Simulation summary

[r²SCAN+D3(BJ)-ATM] La3TiAl2O9 (Cmmm, no. 65), neutral La-site vacancy (site 2 of 2), simulation box of 30 atoms: density of states within about 0.4 eV of the Fermi level = 0.354 states/eV per atom, spin polarisation near the Fermi level = -23.14 %, net spin moment of the cell = 0.896 μB, largest spin moment on one atom = 0.097 μB
[HSEsol] WNiSi, thin film exposing the (001) face, around 10 Å in thickness, indices relative to the ordered structure's axes: work function = 4.66 eV